First-principles data

Calculations on C on N's site in BN (space group F-43m) (charge 0, spin 1/2, about C3v symmetry, nucleus: B with 4 N at 1.56 to 1.58 Å, 4.03 Å from the atom with the most spin, mean of 3 alike) with hybrid DFT (HSE06) (remark: in a test radical the isotropic part was over 25% off the all-electron value) yield an isotropic ¹¹B hyperfine coupling constant of 3.69 MHz and a dipolar hyperfine coupling T of ¹¹B (A∥ = a_iso + 2T) of 1.80 MHz.
Calculations on the reaction C4H9S* → C4H8 + S* + H* at a full inhibitor layer of butanethiol (bound by BuSH + OH* → C4H9S* + H2O; 3.3 per nm²) on a-HfO2 (6.7 OH/nm²) (simulation cell cross-section 1.19 nm²) with transition-state theory on r2SCAN+rVV10 (remark: this method missed its lab check on layers' densities and losses; one patch of a glass that a learned potential made; with estimated vibrations) yield a forward Arrhenius parameter lg(A/s⁻¹) at 250 °C of 12.7 and a lg(k_forward/s⁻¹) at 250 °C of -6.1.
With rev-vdW-DF2, we obtain for atomic C on the Rh(110) surface (1.6 C atoms/nm², most stable site) a height of C relative to the top atomic plane of the clean surface of 0.17 Å, a shortest C–Rh distance of 1.93 Å and an atoms-in-molecules (AIM) charge of carbon of -0.41 e.
Calculations on CCHCH(C)O adsorbed on Ir(111) with r2SCAN+rVV10//rev-vdW-DF2 (remark: the same calculation in rev-vdW-DF2 missed its lab check) yield a formation energy referenced to gas-phase CH4, H2O and H2 of 5.66 eV.
Calculations on a Ga atom (bonded to 5 O; 3.91 Å from the defect) at interstitial H (charge -1; as H on metal; nearest metals Zn at 1.7 Å, Zn at 1.9 Å, In at 2.2 Å, Ga at 2.7 Å and Ga at 3.1 Å) in amorphous InGaZnO4 (cooled at 3 K/ps) with HSE06 on r2SCAN geometries (remark: such values missed their lab check; a learned potential made the glass; usually not the lowest form at this charge; includes a lasting rearrangement of the glass) yield a ⁷¹Ga NMR quadrupolar coupling parameter C_Q of -17.3 MHz.
With B3LYP-D4/C-PCM with no outer waters, we obtain for the aqueous [Ge(C2H5O2)(OH)3] complex (tetrahedral, singlet, ligand bound by 1 alcohol O, protonated at alcohol O; ligand, in any protonation state: ethylene glycol) a bond length from Ge to the ligand's alcohol O of 1.785 Å, a minimum Ge–OH bond distance of 1.775 Å and a max. germanium–hydroxide bond length r(Ge–OH) of 1.781 Å.
With scalar-relativistic ωB97M-V, we obtain for a single gas-phase pair of neutral Ca and Rh atoms (state: lowest found, energy reference: free atoms) (remark: not checked against measurements) an E_int at R = 0.25 Å of 9397.6 eV, an E_int at R = 0.3 Å of 6268.5 eV, an E_int at R = 0.35 Å of 4245.7 eV, an E_int at R = 0.4 Å of 2955.6 eV, an E_int at R = 0.45 Å of 2128.2 eV and an E_int at R = 0.5 Å of 1570.9 eV.
Calculations on the second intermediate species in Si–N bond rupture via HF attack on SiF3-NHSiH3 (a molecular model of silicon nitride) in water (3 further explicit waters, etchant at 1 mol/L, associative path; at this point: adduct) with B3LYP-D4/C-PCM yield a Si–N distance to the leaving group of 1.910 Å.
With DFT-PBEsol, we obtain for vacancy-assisted diffusion of substitutional Zn on Ta sites in theta-TaN (space group #187) (path: the lowest for long-range travel within one plane) (remark: a rival form or path lies close; a doubtful electronic state; not checked against measurements) a migration barrier at a hydrostatic volumetric strain of -1.5% of 3.150 eV, a migration barrier at a hydrostatic volumetric strain of +1.5% of 2.950 eV, a migration barrier Em (ε_biaxial = -2%, (001) plane) of 3.324 eV, a migration barrier Em (ε_biaxial = +2%, (001) plane) of 2.655 eV, a migration energy at -1% strain under uniaxial stress along [100], most favorable orientation of 3.042 eV and a migration energy at +1% strain under uniaxial stress along [100], most favorable orientation of 2.961 eV.
With ωB97M-V/C-PCM//B3LYP-D4, we obtain for the reaction Ga(OH)2(H2O)-PH2 + CH3COOH (aq, Ga-P cleavage, GaP cluster model) (explicit solvation by 3 further H2O, 1 mol dm⁻³ etchant, mechanism in which the metal first coordinates the new ligand) (remark: this method missed its lab check; includes the metal's uptake of water; the metal may hold too few waters) a Gibbs energy change ΔG for forming the prereaction complex from the separated reactants at 25 °C of -14.7 kJ mol⁻¹, a Gibbs energy of activation Δ‡G for TS1 measured from the isolated reactants (formation of the Ga-O bond, 25 °C) of 24.1 kJ mol⁻¹, a Gibbs free energy of the first intermediate (bond intact, new non-water ligand on the metal) relative to the separated reactants at 25 °C of -27.3 kJ mol⁻¹, a free energy of the hydrogen-transfer transition state TS2 with respect to the isolated reactants at 25 °C of 45.4 kJ mol⁻¹, a G(INT2) − G(separated reactants) at 25 °C (bond intact, new non-aqua ligand on the metal) of -9.4 kJ mol⁻¹ and a ΔG(separated reactants → product complex) at 25 °C of -31.0 kJ mol⁻¹.
With RPBE//rev-vdW-DF2, we obtain for the reaction SiH2SiH2* → 2 SiH2* on Si-terminated MnP-type RhSi(011) (axes b < a < c) an activation barrier relative to the adsorbed reactant of 0.48 eV.
With harmonic transition-state theory on RPBE//rev-vdW-DF2, we obtain for breakdown of CHNH2 already adsorbed on Co/Si-terminated CoSi(100) into NH2* and CH* a log10 kf(200 °C) in s⁻¹ of -0.7, a log10 kf(300 °C) in s⁻¹ of 1.8, a log10 kf(400 °C) in s⁻¹ of 3.6 and a log10 of the backward rate constant in site⁻¹ s⁻¹ at 300 °C and unit coverages of -1.6.
With B3LYP-D4/C-PCM with no outer waters, we obtain for the dication [In(CH3S)(H2O)5]²⁺ in water (distorted octahedral, singlet, ligand bound by 1 thiol S; ligand, in any protonation state: methanethiolate) a bond length from In to the ligand's thiol S of 2.429 Å, a shortest In–OH2 bond length of 2.249 Å and a longest In–water bond distance of 2.284 Å.
Calculations on an In_Nb center in ferroelectric LiNbO3 (dopant-favourable growth limit, (Δμ_In, Δμ_Nb) = (-2.98, -7.72) eV with respect to the elements) with r2SCAN with HSE06 band edges (remark: not checked against measurements) yield a defect formation energy of the +3 charge state for EF at the valence band edge of 0.51 eV, a defect formation energy of the +2 charge state for EF at the valence band edge of 1.55 eV, a defect formation energy of the +1 charge state for EF at the valence band edge of 2.79 eV, a defect formation energy of the 0 charge state for EF at the valence band edge of 4.14 eV, a defect formation energy of the -2 charge state for EF at the valence band edge of 6.44 eV and a midgap formation energy of 1.41 eV.
With RPBE + harmonic transition-state theory on rescaled r2SCAN geometries and vibrations, we obtain for interstitial N diffusion in Al3Sc (space group #221) (in 1 bar NH3 + 1 bar H2, dilute limit assumed, compound phases excluded) (remark: not checked against measurements; beyond the dilute limit, so only a formal value) a log₁₀[Φ/(atoms m⁻¹ s⁻¹)] at 400 °C of 13.8 and a log₁₀[Φ/(atoms m⁻¹ s⁻¹)] at 800 °C of 17.7.
Calculations on H2O + GeHF(GeH3)2 → H2 + GeF(OH)(GeH3)2 (in water) (undissociated species, c = 1 mol/L, pure H2O as implicit solvent only) with r2SCAN-D4/SMD//B3LYP-D4 (remark: checked against only a few measurements) yield a free-energy change ΔG from reactants to products at 25 °C of -24.5 kJ mol⁻¹.